Simulation summary

Calculations on the (11-20) surface of TaRu [R-3m] (4.4 Å film) with PBEsol yield a work function φ of 4.11 eV.
Calculations on the (11-20) facet of N2TiW [P-6m2, No. 187] (thickness t = 5.7 Å) with PBE yield a work function φ of 4.19 eV.